Computed values

Formula, Space group, Case, Theory, Result
ordered NaBr₀.₂₅Cl₀.₇₅, #221, +1.5% biaxial strain in the (001) plane, GGA-PBEsol, E_strain 1.256 meV/atom; mean biaxial stress (tension positive) 0.809 GPa
As₂Li₅NZr, #123, -, GGA-PBEsol, c33 212.7 GPa; c44 38.22 GPa; VRH Poisson's ratio 0.215; longitudinal sound velocity vl (polycrystalline) 5.978 km/s; polycrystalline transverse sound velocity 3.602 km/s; θD from the mean sound velocity 481.8 K
Mn₂O₄Sr, #15, "+1.5% uniaxial strain along [100], other dimensions held", GGA-PBE, computed minimum direct energy gap 1.200 eV
PbSe, -, "2D sheet, +2.4% biaxial strain in its plane", r²SCAN, electron affinity (EA) 3.10 eV